compound & system & theory & remark & X-ray absorption cross-section σ at O K-edge peak 1 of 4 [Mb] & oxygen K-edge photoabsorption cross section at peak 2 of 4 [Mb] & absolute height of the 3rd of 4 oxygen K-edge absorption peaks [Mb] & oxygen K-edge X-ray absorption cross section at peak 4 of 4 [Mb] \\
\hline
InGaZnO$_{4}$ (amorphous) & O atom (neighbours Zn at 1.89 Å (which has 4 O), Ga at 1.97 Å (4 O), In at 2.37 Å (6 O), In at 2.37 Å (6 O); 1.89 Å from the defect) at an O vacancy (charge 0; the missing O was bonded to 1 In and 2 Ga; nearest metals Ga at 1.6 Å, Ga at 1.8 Å, In at 2.3 Å, Zn at 2.9 Å and Zn at 3.0 Å), 1 eV broadening, energy scale calibrated to ZnO's measured peak & r²SCAN with half a core hole & not checked against measurements; a learned potential made the glass & 1.18 & 0.70 & 0.92 & 0.43 \\